Computed values

At the PBEsol level, Ba2N (space group R-3m) (+3% biaxial strain in the (0001) plane) shows a DOS within ~0.2 eV of EF of 0.635 states/eV per atom, a mean magnitude of the group velocity on the Fermi surface of 2.767 10⁵ m/s, a ħω_p (directional average) of 2.111 eV, an unscreened plasma energy in the basal plane of 2.487 eV, an intraband plasma energy for polarisation parallel to the c axis of 0.996 eV and a product of resistivity and electron mean free path, averaged over directions of 32.67 10⁻¹⁶ Ω m².

According to r²SCAN, L12 PdCu3 (-0.8% biaxial strain in the (001) plane) has a DOS within ~0.2 eV of EF of 0.354 states/eV per atom, a ħω_p (directional average) of 7.179 eV, an unscreened plasma energy in the basal plane of 7.205 eV, an intraband plasma energy for polarisation parallel to the c axis of 7.129 eV, a product of resistivity and electron mean free path, averaged over directions of 8.065 10⁻¹⁶ Ω m² and a ρλ figure of merit for basal-plane transport of 8.134 10⁻¹⁶ Ω m².